At the hybrid DFT (HSE06) level, silver on the aluminum site (Ag(Al)) (site 1 of 3) in ZrGa2-type TiAl₂ (1 in 24) shows a substitutional energy of 0.70 eV.

According to hybrid DFT (HSE06), hafnium on the zirconium site (Hf(Zr)) (13-fold site) in Zr₆CoIn₂ in P6̄2m, hexagonal (1 in 18) has a substitutional energy of 0.15 eV.

According to DFT (r2SCAN), In substituting for Zn in LaZnSi in P63/mmc (1 in 12) has a substitutional energy of 0.23 eV.

According to r²SCAN+rVV10, phosphorus on the sulfur site (P(S)) (site 1 of 3) in HfPt₂S₃Se₃ in P3m1, trigonal (1 in 12) has a substitutional energy of 0.68 eV.

According to DFT (LDA), tin on the hafnium site (Sn(Hf)) in HfTa₂N in P4/nmm, tetragonal (1 in 8) (remark: doubtful: it includes the strain energy of another functional's geometry) has a substitutional energy of 5.73 eV.

At the hybrid DFT (HSE06) level, Hf substituting for Ca (site 2 of 3) in Ca5AuSi2 in Fmmm (1 in 20) shows a substitutional energy of 0.82 eV.

According to MACE-MPA-0 (machine-learned potential), vanadium on the titanium site in TiMn₃Ir₂Al₂ in P4̄m2, tetragonal (1 in 4) has a substitutional energy of 0.60 eV.

According to DFT (r2SCAN), lithium on the copper site (Li(Cu)) in L12 AuCu₃ in Pm3̄m, cubic (1 in 24) has a substitutional energy of -0.62 eV.

According to vdW-DF-cx, calcium on the lanthanum site (Ca(La)) in La₂RuNi₃ in R3̄m, rhombohedral (1 in 8) (remark: doubtful: it includes the strain energy of another functional's geometry) has a substitutional energy of 0.41 eV.

At the hybrid DFT (HSE06) level, lead on the nickel site (Pb(Ni)) in ZrNi₂Si₂ in I4/mmm, tetragonal (1 in 10) shows a substitutional energy of 4.43 eV.

At the DFT-PBEsol level, sulfur on the carbon site (S(C)) (next to 6 W) in NbW₂C₃ in P6̄m2, hexagonal (1 in 12) shows a substitutional energy of -0.17 eV.

At the r²SCAN+SOC level, gallium on the aluminum site (Ga(Al)) in Ni₂Cu₃Al₃ in P6̄2m, hexagonal (1 in 9) (remark: doubtful: it includes the strain energy of another functional's geometry) shows a substitutional energy of 0.45 eV.

According to hybrid DFT (HSE06), gallium on the gold site (Ga(Au)) (site 2 of 3) in Au₅Cu₆Zn in Immm, orthorhombic (1 in 15) (remark: doubtful: it includes the strain energy of another functional's geometry) has a substitutional energy of -0.27 eV.

According to rev-vdW-DF2, carbon on the silicon site (C(Si)) (site 9 of 10) in SnGeSi₁₀ in P3m1, trigonal (1 in 40) (remark: doubtful: it includes the strain energy of another functional's geometry) has a substitutional energy of 2.22 eV.

According to r²SCAN+SOC, vanadium on the titanium site in TiTa₄Mo₅ in P4/mmm, tetragonal (1 in 4) (remark: doubtful: it includes the strain energy of another functional's geometry) has a substitutional energy of -0.12 eV.

At the hybrid DFT (HSE06) level, silver on the magnesium site (Ag(Mg)) in Mg₄CuGa in I422, tetragonal (1 in 16) (remark: doubtful: it includes the strain energy of another functional's geometry) shows a substitutional energy of 0.04 eV.